{"compound": "HgGa2Te2Se2", "space_group": "No. 1", "method": "DFT (PBEsol)", "V/N [A^3/atom]": 28.4}